Simulation summary

crystal & case & method & remark & result \\
\hline
Zn2SiO4 in the amorphous state & reaction Si-O + HF → Si-F + H-O of one molecule with one Si-O bond, at one 1.65 Å bond picked as typical, with the attacked Si bonded to 4 O, and the leaving O to 1 Si and 2 Zn at angles of 117° and 134° to the bond & PBE0-D3(BJ) on r2SCAN+rVV10 geometries & a learned potential made the glass; the highest of 3 saddles & calculated supercell bandgap at the Γ point in the transition state 4.80 eV \\
atomistic model 2 of a layer of SiO2 on top of Si3N4 & Si atom (bonded to 4 O at 1.61 to 1.64 Å; 0.3 Å into the amorphous Si3N4 from the interface) in a stack & HSE06 & one small model of the interface & ground-state Si partial charge from intrinsic atomic orbitals 1.81 e \\
gas-phase dissociative ionization e⁻ + Al(iBu) → Al⁺ + iBu + 2 e⁻ & - & CCSD(T)//ωB97X-D3(BJ) & not checked against measurements & thermodynamic threshold (T = 0 K) 8.78 eV \\
Si DB (Si_3 back-bonded) near SiO2/Si0.75Ge0.25(001), with Si0.75Ge0.25 strained to Si & 0.8 Å into the Si0.75Ge0.25 from interface 2, total charge +1, reaction: Si-H + H in a bond of the channel → bare Si + H2 & r2SCAN + transition-state theory with a kT/h prefactor & one path at one site in one model; the reactants have a lower arrangement; the same calculation in HSE06 missed its lab check & log10(k_forward [s⁻¹]), ZPE included, at 125 °C 3.1; log10(k_forward [s⁻¹]), ZPE included, at 400 °C 7.4 \\